Simulation summary

Crystal; Space group; System; Theory; Remark; Result
gaseous Rh(thd)(CO); -; name: carbonyl(2,2,6,6-tetramethyl-3,5-heptanedionato)rhodium; G0W0@ωB97X-D3(BJ)//ωB97X-D3(BJ); not checked against measurements; "electron binding energy of occupied level 31, numbered downward from the highest with degenerate levels taken together 25.8 eV; electron binding energy of occupied level 32, numbered downward from the highest with degenerate levels taken together 31.5 eV; electron binding energy of occupied level 33, numbered downward from the highest with degenerate levels taken together 34.2 eV"
glassy Ga₂O₃; -; reaction Ga-O + HBr → Ga-Br + H-O of one molecule with one Ga-O bond, one representative bond, d(Ga–O) = 1.84 Å, forming ∠Ga–O–Ga = 114° and 114°, attacked Ga bound to 4 O, leaving O to 3 Ga; r2SCAN+rVV10; "this method missed its lab check on reaction energies; a learned potential made the glass; other bonds change too; the search is unsure in glasses with a metal; the molecule falls apart with no barrier; the attacked bond doesn't fully break; includes a lasting rearrangement of the glass"; "reaction free energy ΔG (T = 25 °C, p = 1 bar for each gas) 1.91 eV; reaction free energy ΔG (T = 400 °C, p = 1 bar for each gas) 2.55 eV; reaction free energy ΔG (T = 900 °C, p = 1 bar for each gas) 3.38 eV"
amorphous In-Ga oxide (In:Ga = 1:2); -; "In atom (bonded to 5 O; 2.87 Å from the defect) at interstitial H (charge +1; as a hydroxyl; nearest metals Ga at 2.5 Å, In at 2.9 Å, In at 2.9 Å, Ga at 3.0 Å and Ga at 3.2 Å)"; DFT (r2SCAN); "not checked against measurements; a learned potential made the glass; the structure isn't a minimum in HSE06; without the cell's charged background, about 0.2 eV higher per unit of positive charge; with the core hole its sign may differ"; "initial-state ΔBE(In 1s) vs. the In mean in the defect-free film -0.08 eV; change in the atom's initial-state In 1s binding energy on introducing the defect 0.08 eV"
wurtzite GaN; P63mc; Fe on Ga's site next to Ge on Ga's site, charge 0, spin 2, about C1 symmetry; DD-PBE0 on HSE06 geometries; -; "combined contribution of all iron atoms to the net spin magnetisation 3.60 electrons; combined contribution of all gallium atoms to the net spin magnetisation 0.08 electrons; combined contribution of all germanium atoms to the net spin magnetisation 0.01 electrons; combined contribution of all nitrogen atoms to the net spin magnetisation 0.32 electrons"
Si₃H₈* → SiH₃SiH₂SiH₂* + H* on the Ni-terminated (100) surface of δ-Ni₂Si (b < a < c setting) with 5.7 CO/nm² preadsorbed; -; slab cell with a surface area of 1.05 nm²; harmonic transition-state theory on optB88-vdW//rev-vdW-DF2; "the same calculation in rev-vdW-DF2 missed its lab check on clean surfaces' barriers; the layer rearranges into a higher form than its reference, and a lower one may exist"; "base-10 logarithm of the per-site reverse rate constant in s⁻¹ at 300 °C and unit coverages 10.1; log10 γ (reaction probability per gas-phase collision with the surface, no blocking by the layer, 300 °C) 0.0"
Ru(0001) with hcp-site O at one-quarter-monolayer coverage in a (2×2) arrangement; -; "band of the Hf-N stretch of N bonded to two C and Hf (mixed with the torsion of CH3 bonded to N; the lower in wavenumber of 2 such; one mode per cell) at the reacting site after the step Hf(NMe2)4 → Hf(NMe2)3* + NMe2*, 1.0 nm² per periodic cell"; DFT (PBEsol); the product may have lower forms; average length of the stretching bonds 2.070 Å
rhombohedral BaTiO3; R3m; interstitial Fe; DD-RSH-CAM; "a lower state may be missing; a charge may not be stable; less sure for a partly filled d or f shell; this method missed its lab check"; "E(3+/2+) - E_VBM 2.61 eV; E_CBM - E(3+/2+) 2.58 eV"
amorphous InZnO_x (In/Zn = 1/2); -; Zn atom (bonded to 4 O at 1.90 to 2.09 Å), quenched sample no. 6, free of defects; r2SCAN with semicore states; "such values missed their lab check; a learned potential made the glass"; electric quadrupole interaction constant C_Q(⁶⁷Zn) 26.4 MHz
4H-SiC; P63mc; C on Si's site next to P on Si's site, in its lowest form at each charge; DD-r2SCAN; not checked against measurements; "lowest diagonal component of the elastic dipole tensor in its principal axes, for charge state -1 and a Fermi level at the valence band edge (positive if it swells the crystal) -18.2 eV; intermediate principal value of the force dipole tensor (elastic dipole, positive for dilation of the crystal) in the -1 charge state, E_F at the valence band top -14.9 eV; elastic dipole tensor, max. principal value (q = -1, E_F at VBM, > 0 for expansion) 3.6 eV"
GaAs (F-43m) with P on 3.12% of the As sites (6.9×10²⁰ cm⁻³); -; periodic array of neutral dopants, at the undoped r2SCAN lattice, no spin-orbit coupling; TASK on r2SCAN geometries; not checked against measurements; "v_doped/v_undoped (conduction band velocity, supercell folding corrected, at the filling level for one electron per dopant) 0.99; spectral weight of the unfolded conduction band at the level corresponding to one electron per dopant 99 %; proportion of conduction-band wavefunction weight on P sites at E_F assuming one electron per dopant 1.7 %; host CB weight on the substitution site before doping (at E_F for one electron per dopant) 1.2 %"
amorphous InGaZnO_x (In/Ga/Zn molar ratio 2/1/2); -; "O atom (neighbours Ga at 1.93 Å (which has 3 O), In at 2.06 Å (5 O), In at 2.08 Å (4 O); 2.99 Å from the defect) at an O vacancy (charge 0; the missing O was bonded to 1 In, 1 Ga and 1 Zn; nearest metals Ga at 1.7 Å, Zn at 1.8 Å, Zn at 2.6 Å, In at 2.9 Å and Ga at 3.7 Å)"; DFT (r2SCAN); "not checked against measurements; a learned potential made the glass; with the core hole its sign may differ"; "initial-state ΔBE(O 1s) vs. the O mean in the defect-free film 0.10 eV; change in the atom's initial-state O 1s binding energy on introducing the defect -0.42 eV"
cubic ruthenium monosilicide; No. 221; relaxed shear on the (110) plane in the [001] direction at a fixed hydrostatic pressure of −2 GPa, stress and strain measured from equilibrium at that pressure; DFT (r2SCAN); past the first instability in r2SCAN; "minimum eigenvalue of the acoustic tensor at 14% shear strain 60.1 GPa; minimum eigenvalue of the acoustic tensor at 21% shear strain 29.6 GPa"
gas-phase dissociative ionization e⁻ + NbO(OH)(OiPr)2 → Nb(OH)(OiPr)2⁺ + O + 2 e⁻; -; -; B2GP-PLYP-D3(BJ)//ωB97X-D3(BJ); not checked against measurements; thermodynamic threshold energy at 0 K 13.47 eV
Cu on the Ni site at the (111) twin boundary in MnP-type NiSi; -; solute coverage of 2.63 nm⁻²; LAK + Landauer transport; "the same calculation in r2SCAN missed its lab check on pure metals' clean boundaries; may not be converged"; "solute contribution to the specific grain boundary resistance -0.11 fΩ m²; AR 1.52 fΩ m²; mean electron reflection probability 48.0 %; ballistic Landauer conductance per unit area 0.3157 ×10¹⁵ S/m²"
gas-phase oxidative addition of CH₃CH₂I to Ni(PF₃)₃ to form Ni(C₂H₅)I(PF₃)₃; -; -; ωB97M-V//ωB97X-D3(BJ); "this method missed its lab check on activation energies; backside and radical paths weren't searched"; singlet TS enthalpy relative to isolated reactants (T = 298 K) 60.2 kJ mol⁻¹
clean RuO₂(110) surface; -; ordered monolayer of the carboxylic acid C7H6O2 (R-COOH → RCOO* + H*, R = phenyl, H* on a surface anion), 2.55 × 10¹⁴ molecules/cm², 1 per cell; r2SCAN+rVV10 on rev-vdW-DF2 geometries; "not checked against measurements; r2SCAN+rVV10's magnetism here may be an artefact"; work function of the bare surface 5.61 eV
unpassivated silicon (100) in the p(2×2) tilted-dimer structure; -; Mo atom (bonded to 2 O and 2 Cl) of intact adsorbed MoO2Cl2, adsorbed at a surface density of 0.85 × 10¹⁴ per cm²; PBEsol ΔSCF on r2SCAN+rVV10 geometries; "its lab check passed, but had no case like this; its calibration, in a metal, may not carry over; at best metastable, as a reacted form is lower; less sure, as electrons probably drifted into a level that the hole pulls down; about the mean of a spin-split line; less sure for a transition metal in a compound"; Mo 3d5/2 binding energy (referenced to the vacuum level of the adsorbate-free surface, calibrated to one measured line) 234.75 eV
alpha-alumina; -; C-on-Al substitution adjacent to a Zn-on-Al substitution, charge +2, spin 1, about C1 symmetry, nucleus: Zn with 5 O at 1.92 to 2.12 Å, part of the defect, 1.96 Å from the atom with the most spin; r2SCAN on HSE06 geometries; the sign means little, as η is near 1; quadrupole coupling constant of ⁶⁷Zn -18.0 MHz
monoclinic zirconia; No. 14; Pb-on-Zr substitution, total magnetic moment 0 μB for q = 0 and 1 μB for q = -1; HISS; "one charge is never the lowest (negative U); this method missed its lab check"; "E(0/−) - E_VBM 3.89 eV; E_CBM - E(0/−) 2.24 eV"
amorphous GaZnO_x (Ga/Zn = 5/1); -; "Ga atom (bonded to 5 O; 3.38 Å from the defect) at an O vacancy with one H 4.0 Å away (charge +1; as H on metal; the missing O was bonded to 3 Ga; the metals nearest to the vacant site are Ga at 1.7 Å, Ga at 2.1 Å, Ga at 2.4 Å, Ga at 3.0 Å and Ga at 3.4 Å)"; LAK on r2SCAN geometries; "such values missed their lab check; a learned potential made the glass; includes a lasting rearrangement of the glass"; ⁷¹Ga C_Q -13.9 MHz
clean TiN(100); -; "surface Ti atom (bonded to 5 N, and to N of the adsorbate; 0.1 Å below the adsorbate-free surface's top heavy atom) beside the adsorbed product of the step SiH2(NHtBu)2 → SiH2(NHtBu)* + NHtBu*, adsorbed at a surface density of 0.86 × 10¹⁴ per cm²"; r2SCAN on r2SCAN+rVV10 geometries; "the program warned about the relaxation's electronic state; the product may have lower forms"; "Bader effective charge of titanium in the ground state 1.82 e; q_Bader(Ti) with the core hole (hole charge included) 1.44 e"
bixbyite indium oxide; No. 206; Mo-on-In substitution adjacent to a N-on-O substitution, defect charge +1, S = 1/2, In position (6 × O, d_avg = 2.19 Å), ~C1 point symmetry; r2SCAN on HSE06 geometries; -; "combined contribution of all indium atoms to the net spin magnetisation 0.03 electrons; combined contribution of all molybdenum atoms to the net spin magnetisation 0.86 electrons; combined contribution of all nitrogen atoms to the net spin magnetisation -0.06 electrons; combined contribution of all oxygen atoms to the net spin magnetisation 0.17 electrons"
amorphous In-Zn oxide (In:Zn = 1:1); -; "Zn atom (bonded to 4 O; 2.64 Å from the defect) at interstitial H (charge -1; as a hydroxyl; nearest metals Zn at 2.4 Å, Zn at 2.5 Å, Zn at 2.6 Å, Zn at 2.8 Å and In at 3.3 Å)"; LAK on r2SCAN geometries; "such values missed their lab check; a learned potential made the glass; it may ionize in a larger cell; metals trap two of the electrons, and in HSE06 such forms are almost never as stable as charge +1; the sign means little, as η is near 1"; electric quadrupole interaction constant C_Q(⁶⁷Zn) 14.0 MHz
amorphous InGaZnO_x (In/Ga/Zn molar ratio 2/2/1); -; O atom (neighbours Zn at 1.93 Å (which has 5 O), In at 2.13 Å (5 O), In at 2.23 Å (6 O), In at 2.61 Å (6 O)), melt-quench model no. 8, without defects, 1 eV smearing, energy calibration from the experimental ZnO peak position; r2SCAN with a full core hole; "not checked against measurements; a learned potential made the glass"; "O K-edge absorption cross section at the 1st of 5 peaks 0.84 Mb; cross section at the 2nd of 5 maxima in the O K-edge NEXAFS 0.80 Mb; O K-edge XAS peak height (absolute cross section, 3rd of 5 peaks) 0.74 Mb; O K-edge NEXAFS peak height (absolute cross section, 4th of 5 peaks) 0.52 Mb; O K-edge NEXAFS peak height (absolute cross section, 5th of 5 peaks) 0.41 Mb"
amorphous InGaO_x (In/Ga = 1/5); -; "O atom (bonded to 3 Ga; 3.76 Å from the defect) at interstitial H (charge +1; as a hydroxyl; nearest metals Ga at 2.5 Å, Ga at 2.6 Å, In at 2.7 Å, Ga at 3.2 Å and Ga at 3.4 Å)"; HSE06 on r2SCAN geometries; "such values missed their lab check; a learned potential made the glass; includes a lasting rearrangement of the glass"; ¹⁷O quadrupolar coupling constant C_Q 5.40 MHz
amorphous In-Ga-Zn oxide (In:Ga:Zn = 1:4:1); -; "In atom (bonded to 5 O; 3.30 Å from the defect) at an O vacancy holding two H (charge 0; as two H on metals; the missing O was bonded to 1 In, 1 Ga and 2 Zn; nearest metals Zn at 1.9 Å, Zn at 2.0 Å, In at 2.2 Å, Ga at 2.3 Å and Ga at 3.6 Å)"; LAK on r2SCAN geometries; "such values missed their lab check, which had only other elements; a learned potential made the glass; includes a lasting rearrangement of the glass"; ¹¹⁵In NQCC (C_Q) -142 MHz
(101)-oriented α-cristobalite SiO₂ with a single-silanol surface concentration of 4.9 × 10¹⁴ cm⁻²; -; "C atom (in a molecule with no bond to the surface; bonded to 3 H and Si; one of 6 alike) of intact adsorbed SiMe3(NHSiMe3), adsorbed at a surface density of 0.61 × 10¹⁴ per cm²"; HSE06 ΔSCF on r2SCAN+rVV10 geometries; not checked against measurements; core-level C 1s binding-energy shift (relative to C bonded to 3 H and Si in gaseous SiMe3(NHSiMe3)) -0.16 eV
8.2 S atoms nm⁻² on initially bare CoSi₂(111) ending in a Si-Co-Si trilayer; -; reaction H2S(g) → S(surface) + H2(g), 1.10 nm² slab cell; RPBE//r2SCAN+rVV10; "not checked against measurements; a rebuilt layer, which a real surface needn't reach"; avg. reaction energy, zero to current coverage -0.82 eV
Ru at the Σ5 (310)/[001] symmetric tilt GB in body-centred cubic W; -; areal solute density 1/0.79 nm⁻²; DFT (PBEsol); only its sign in r2SCAN was checked against measurements; Δ(2γ_int) per solute atom in the Rice-Wang model, solute at its most stable site on either fracture surface (negative = embrittling) -0.56 eV
metal–ferroelectric–metal stack (P4mm PbZr₀.₅Ti₀.₅O₃ (001) film, RhAl (001) electrodes with Rh termination, short-circuited); -; 17 cation planes thick, ending in PbO, ordered alloy, CsCl-type RhAl strained to fit the film, abrupt single-domain model; r2SCAN+rVV10; "this method missed its lab check; the electrode is strained by up to 5.2%; includes any change in the interface's bonding"; "n-type SBH difference between polarization states (away from minus toward the electrode) 0.42 eV; effective screening length λ_eff 0.023 Å"
reaction AlH(N(CH3)2)2* → AlH(N(CH3)2)* + N(CH3)2* on Al-terminated Ni2Al3(10-11); -; -; harmonic transition-state theory on rev-vdW-DF2; this method missed its lab check on barriers; "log10 k_f(200 °C) in s⁻¹ 6.1; log10 k_f(300 °C) in s⁻¹ 7.4; log10 k_f(400 °C) in s⁻¹ 8.3; base-10 logarithm of the per-site reverse rate constant in s⁻¹ at 300 °C and unit coverages 7.9; log10 of the probability of reaction per surface impingement from the gas at 300 °C 0.0"
gas-phase ligand exchange PtH(CH3)2Cp + AlH3 → PtH2(CH3)Cp + AlH2(CH3); -; -; ωB97X-D3(BJ); -; "entropy change of the reaction at 298 K and 1 bar 21.3 J/(mol K); ZPE contribution to the enthalpy of reaction 1.9 kJ mol⁻¹"